Simulation summary

| crystal | symmetry | case | functional | remark | polycrystalline P-wave velocity [km s⁻¹] | transverse wave speed c_T in a polycrystalline solid [km s⁻¹] | Θ_D (elastic) [K] | observed |
|---|---|---|---|---|---|---|---|---|
| Fe₂Pd₇Pt₃ | No. 12 | - | PBEsol | - | 4.842 | 2.380 | 327.9 | - |
| CuNb₄Te₈ | No. 216 | - | PET-OMat-S (machine-learned potential) | - | 3.352 | 1.434 | 161.6 | - |
| As₄Zr₃ | No. 220 | - | PET-OMat-S (machine-learned potential) | - | 5.005 | 2.598 | 320.9 | - |
| hcp Cu | - | - | BEEF-vdW | - | 4.611 | 2.324 | 336.0 | Cu (Fm-3m): longitudinal speed of sound 4660 m/s (sheet, grade M-1, acoustic wave velocities), transverse speed of sound 2270 m/s (298 K, rolled); Cu (fcc, Fm-3m): Debye temperature 310 K (298 K) |
| GeMn | No. 221 | - | PET-OMat-S (machine-learned potential) | doubtful: the cell is unstable against strain in DFT | 4.977 | 1.884 | 273.3 | - |
| Ag₇LaO₁₂ | No. 204 | - | MACE-MPA-0 (machine-learned potential) | - | 4.916 | 2.186 | 315.1 | - |
| BRh₃Ti | No. 221 | - | PET-MAD-S 1.6 (machine-learned potential) | - | 6.148 | 3.269 | 460.1 | - |
| Ge₂O₆PbSr | No. 225 | - | MACE-MPA-0 (machine-learned potential) | - | 6.332 | 3.654 | 530.9 | - |
| Fe₂In | No. 164 | using the Fe₂Al cell parameters | PBEsol | - | 6.381 | 2.868 | 423.2 | - |
| CoFe₃IrPd | No. 156 | - | PBEsol | - | 4.568 | 1.706 | 248.8 | - |
| CuInNiZr | No. 216 | - | PET-OMat-S (machine-learned potential) | - | 4.751 | 2.407 | 318.3 | - |
| Mn5B2 | C2/c | - | PBEsol | - | 7.398 | 3.837 | 612.7 | - |
| RbKZnTe | F-43m | on the lattice of RbKHgTe | PET-MAD-S 1.6 (machine-learned potential) | - | 2.731 | 1.534 | 151.4 | - |
| V3IrN | Pm-3m | - | MACE-MPA-0 (machine-learned potential) | - | 5.884 | 2.994 | 435.4 | - |
| ordered YAs₀.₇₅P₀.₂₅ | No. 221 | - | PBEsol | - | 5.432 | 3.232 | 373.0 | - |
| ordered NbW₀.₅Mo₀.₅ | No. 225 | - | SevenNet-l3i5 (machine-learned potential) | - | 5.002 | 1.913 | 250.8 | - |
| Cr₅CuSe₈ | No. 216 | - | MACE-MPA-0 (machine-learned potential) | - | 4.236 | 2.006 | 243.4 | - |